Computed values

Formula & Space group & Case & Theory & Remark & Result \\
\hline
Sn$_3$Zn$_7$BiLiO$_{16}$ & P2, No. 3 & - & r²SCAN & - & V/N 12 A^3/atom \\
FeAlN2 & Pna21 & - & HSE & - & calculated direct gap E$_{g}$^dir 3.41 eV \\
CsPa$_{3}$O$_{2}$N$_{4}$ & #164 & - & r²SCAN & - & G-modulus 52 GPa; elastic modulus (E) 137 GPa \\
Cs$_{10}$LiBiCu$_{4}$Nb$_{4}$Te$_{20}$ & #5 & - & r²SCAN+rVV10 & - & mass density 5.17 g/cm3; energy above the lowest-energy combination of other phases 35 meV atom⁻¹; cohesive energy E$_{c}$ 3.44 eV atom⁻¹ \\
Ga$_{15}$RhON$_{15}$ & #8 & - & HSE & - & calculated bandgap energy 1.9 eV \\
Mn(OH)F & #164 & - & r²SCAN+U+rVV10 & the magnetic order is undecided & net spin moment 0.0 Bohr magnetons per atom \\
scandium hafnium aluminum carbide Sc$_{15}$Hf$_{7}$Al$_{13}$C$_{28}$ & #146 & - & r²SCAN & - & mass density 5.59 g/cm3; energy above the lowest-energy combination of other phases 38 meV atom⁻¹; cohesive energy E$_{c}$ 6.46 eV atom⁻¹; D(E$_{F}$) 0.11 per eV per atom \\
rhodium cadmium zinc antimonide Rh$_{8}$CdZn$_{7}$Sb$_{8}$ & #71 & (1 0 1) facet & r²SCAN & on the Rh side of (101), with the saddle 0.39 eV below the gas & r²SCAN barrier height E$_{b}$ for dissociative chemisorption of gaseous H$_{2}$ 0 eV \\
Ni-Pd compound Ni$_{3}$Pd$_{4}$ & #12 & - & r²SCAN & - & site magnetic moment (max.) 1.06 Bohr magnetons; spontaneous magnetization 0.49 T; absolute DOS spin polarization at E$_{F}$ 73 %; lowest energy among non-FM spin configurations, referenced to FM 41 meV per magnetic atom \\
scandium nickel germanide ScNi$_{6}$Ge$_{4}$ & #187 & - & r²SCAN & - & net spin moment 0.0 Bohr magnetons per atom \\
Sr6Fe4O13 & Cmmm & - & r²SCAN+U & - & ΔE$_{f}$ -2.5 eV atom⁻¹ \\
vanadium aluminum germanide VAlGe & #43 & - & r²SCAN+rVV10 & - & net spin moment 0.0 Bohr magnetons per atom \\
MnB$_{13}$C (1 0 1) surface & #46 & - & r²SCAN & - & surface formation energy 2.4 J m-2 \\
SrYRh2 & Pmmn & (001) surface & GGA-PBEsol & - & surface formation energy 0.3 J m-2 \\
cadmium iodide Cd$_{3}$I$_{5}$ & #12 & - & HSE & - & calculated direct gap E$_{g}$^dir 2.82 eV \\
Li$_{3}$Bi$_{3}$Te$_{2}$O$_{12}$ (1 1 0) surface & #230 & - & r²SCAN & perhaps lowered by a distortion & surface formation energy 1.4 J m-2 \\
rock salt TaC (1 0 0) surface & - & - & RPBE & - & DFT-RPBE adsorption energy E$_{ad}$ of molecularly adsorbed H$_{2}$O -0.27 eV \\
BeSnAsP (1 0 $\bar{1}$) surface & #9 & - & r²SCAN & - & surface formation energy 0.9 J m-2 \\
chalcopyrite AgAlS$_{2}$ & - & - & r²SCAN & - & G-modulus 21 GPa; elastic modulus (E) 56 GPa \\
NiPd2Pt2 & P4/mmm & - & r²SCAN & - & mass density 15.37 g/cm3; energy above the lowest-energy combination of other phases 17 meV atom⁻¹; cohesive energy E$_{c}$ 4.92 eV atom⁻¹; D(E$_{F}$) 1.03 per eV per atom \\
CaPb$_{2}$Y$_{7}$Bi$_{6}$Te$_{24}$ & #160 & - & r²SCAN+rVV10 & - & net spin moment 0.0 Bohr magnetons per atom \\
Ba8Ga3 & C2/m & (111) surface & r²SCAN+rVV10 & - & surface formation energy 0.5 J m-2 \\
Na$_{12}$Mg$_{2}$In$_{8}$Ge$_{2}$Se$_{5}$S$_{19}$ & #6 & - & HSE & - & calculated bandgap energy 0.8 eV \\
niobium germanide Nb$_{5}$Ge$_{3}$ & #140 & - & r²SCAN & - & G-modulus 102 GPa; elastic modulus (E) 260 GPa \\